First-principles data

Crystal, Case, Theory, Calculated band gap [eV]
CaF2-type CoSi2, [110] axis strained uniaxially by -1%, DFT (LDA), 0.0
layered RhLiO2, -, DFT-PBE, 1.3